r²SCAN+rVV10 run on hexafluorobutadiene adsorbed on Ru(0001), with a full layer of H in fcc hollows, not dissociated, surface concentration 0.99E14 cm-2 (remark: at best metastable, as a reacted form is lower in r2SCAN+rVV10) finished: net Bader charge on the adsorbate = -0.02 e, work function change on adsorption = -0.25 eV
r²SCAN+rVV10 run on dicobalt hexacarbonyl tert-butylacetylene adsorbed on Si(110), with one H on each top Si atom, not dissociated, surface concentration 0.60E14 cm-2 finished: net Bader charge on the adsorbate = -0.05 e, vacuum level shift on adsorption = 0.15 eV
r²SCAN+rVV10 run on W(NtBu)2(NMe2)2 adsorbed on α-cristobalite SiO2(101) with 4.9 single silanols per nm², coverage 0.61 per nm², intact finished: net Bader charge on the adsorbate = 0.12 e, vacuum level shift on adsorption = -0.86 eV
rev-vdW-DF2 run on Ti(HCl)(NH2)CpCl adsorbed on N/Ti-terminated TiN(100) (remark: close to its periodic image, so may depend on the cell's size; some starts fell apart, so it may be short-lived) finished: net Bader charge on the adsorbate = -0.55 e, work function change on adsorption (one adsorbate per 1.07 nm²) = 0.16 eV, highest harmonic wavenumber of the adsorbate = 3421 cm-1
r²SCAN+rVV10 run on atomic H adsorbed on hydroxylated α-Al2O3(0001), with 5.1 terminal OH and 5.1 bridging OH per nm², surface coverage 0.73 /nm² finished: net Bader charge on the adsorbate = -0.06 e, vacuum level shift on adsorption = -0.08 eV, magnitude of the adsorbate's Hirshfeld spin moment = 0.52 μB
rev-vdW-DF2 run on CHCCHCHC adsorbed on the Ir(111) surface finished: net Bader charge on the adsorbate = -0.50 e, work function change on adsorption (one adsorbate per 1.03 nm²) = -0.88 eV, highest harmonic wavenumber of the adsorbate = 3094 cm-1
r²SCAN+rVV10 run on atomic H adsorbed on the clean NiO(100) surface, surface coverage 0.73 /nm² (remark: no Hubbard U) finished: net Bader charge on the adsorbate = -0.08 e, vacuum level shift on adsorption = 0.07 eV, magnitude of the adsorbate's Hirshfeld spin moment = 0.13 μB
rev-vdW-DF2 run on Co(CH3CH(CH2)NC(CH3)NCH(CH3)CH3)(iPr-amd) adsorbed on Co/Si-terminated CoSi(100), iPr-amd: N,N'-diisopropylacetamidinate finished: net Bader charge on the adsorbate = -1.64 e, work function change on adsorption (one adsorbate per 1.56 nm²) = -1.47 eV, highest harmonic wavenumber of the adsorbate = 3068 cm-1
rev-vdW-DF2 run on cyclo-CCHCH(O)CHCHCH adsorbed on W(110) finished: net Bader charge on the adsorbate = -2.02 e, work function change on adsorption (one adsorbate per 1.14 nm²) = -0.66 eV, highest harmonic wavenumber of the adsorbate = 3057 cm-1
rev-vdW-DF2 run on HCO adsorbed on δ-Ni2Si(100) (b < a < c setting) with Ni termination finished: net Bader charge on the adsorbate = -0.37 e, work function change on adsorption (one adsorbate per 1.05 nm²) = -0.06 eV, highest harmonic wavenumber of the adsorbate = 2770 cm-1
r²SCAN+rVV10 run on tBuOH adsorbed on bare C54-TiSi2(001), coverage 0.64 per nm², intact (remark: the thin slab distorts; the surface is metastable, as it has a lower form) finished: net Bader charge on the adsorbate = -0.03 e, work function change on adsorption = -0.67 eV
rev-vdW-DF2 run on CH3CNHCH3 adsorbed on the Rh(111) surface finished: net Bader charge on the adsorbate = -0.04 e, work function change on adsorption (one adsorbate per 1.01 nm²) = -1.08 eV, highest harmonic wavenumber of the adsorbate = 3279 cm-1
rev-vdW-DF2 run on CH3O adsorbed on Si-terminated hexagonal MoSi2(10-11) finished: net Bader charge on the adsorbate = -0.79 e, work function change on adsorption (one adsorbate per 1.07 nm²) = -0.57 eV, highest harmonic wavenumber of the adsorbate = 3016 cm-1
r²SCAN+rVV10 run on NbCl5 on an unpassivated Ge(100) wafer surface, p(2×2) with buckled dimers, not dissociated, surface concentration 0.78E14 cm-2 (remark: partly dissociated, with a bond stretched by over 18%) finished: net Bader charge on the adsorbate = -0.47 e, vacuum level shift on adsorption = 0.35 eV
rev-vdW-DF2 run on CH3C(CH3)NC(CH3)(O)O adsorbed on the Cu(111) surface finished: net Bader charge on the adsorbate = -1.11 e, work function change on adsorption (one adsorbate per 0.9 nm²) = -0.72 eV, highest harmonic wavenumber of the adsorbate = 3080 cm-1
rev-vdW-DF2 run on SiH2 adsorbate on a Ni/Si-terminated NiSi(010) slab (bulk axes b < a < c) finished: net Bader charge on the adsorbate = -0.03 e, work function change on adsorption (one adsorbate per 1.16 nm²) = -0.16 eV, highest harmonic wavenumber of the adsorbate = 2101 cm-1
rev-vdW-DF2 run on Al(CH3)F adsorbed on the Al-terminated Al3Ta(110) surface finished: net Bader charge on the adsorbate = -0.30 e, work function change on adsorption (one adsorbate per 1.4 nm²) = 0.01 eV, highest harmonic wavenumber of the adsorbate = 3007 cm-1
rev-vdW-DF2 run on Al(N(CH3)2)I(ads) on Al3Sc(111) (Al/Sc-terminated) finished: net Bader charge on the adsorbate = -0.30 e, work function change on adsorption (one adsorbate per 1.16 nm²) = 0.08 eV, highest harmonic wavenumber of the adsorbate = 2975 cm-1
r²SCAN+rVV10 run on OH on clean Mo(110), not dissociated, surface concentration 0.89E14 cm-2 finished: net Bader charge on the adsorbate = -0.66 e, work function change on adsorption = -0.40 eV, magnitude of the adsorbate's Hirshfeld spin moment = 0.00 μB
r²SCAN+rVV10 run on SiCl4 on hydroxylated bixbyite In2O3(111) with 3.4 bridging OH per nm², not dissociated, surface concentration 0.56E14 cm-2 (remark: partly dissociated, with a bond stretched by over 18%; at best metastable, as a reacted form is lower in r2SCAN+rVV10; a bond of the surface opens) finished: net Bader charge on the adsorbate = 0.09 e, vacuum level shift on adsorption = 0.97 eV
r²SCAN+rVV10 run on atomic H adsorbed on fluorinated monoclinic HfO2(001), with 7.6 bridging F per nm², surface coverage 0.95 /nm² (remark: one of several forms of this termination; the surface is metastable, as it has a lower form) finished: net Bader charge on the adsorbate = 0.61 e, vacuum level shift on adsorption = -0.66 eV, magnitude of the adsorbate's Hirshfeld spin moment = 0.00 μB
rev-vdW-DF2 run on CH3NC(CH2)NCH3 adspecies on the Si-terminated (011) surface of IrSi (cell axes b < a < c) finished: net Bader charge on the adsorbate = -1.11 e, work function change on adsorption (one adsorbate per 1.57 nm²) = -0.53 eV, highest harmonic wavenumber of the adsorbate = 3059 cm-1
r²SCAN+rVV10 run on adsorbed HfCl4 on clean TiC(100), not dissociated, surface concentration 0.82E14 cm-2 finished: net Bader charge on the adsorbate = -0.47 e, work function change on adsorption = 0.53 eV
rev-vdW-DF2 run on CH3CCHCCH3 adsorbed on Al/Ir-terminated IrAl(110) finished: net Bader charge on the adsorbate = -0.30 e, work function change on adsorption (one adsorbate per 1.02 nm²) = -0.64 eV, highest harmonic wavenumber of the adsorbate = 2997 cm-1